Calculated properties

## RbTl3O5 [Pnma], (001) surface
r²SCAN results
surface formation energy: 0.7 J m⁻²

## AgMg3Se4 [Pm-3m]
r²SCAN+rVV10 results
difference in reflectivity between polarization directions at a wavelength of 633 nm: 0 points
red-green coordinate a* minus yellow-blue coordinate b*: 21.5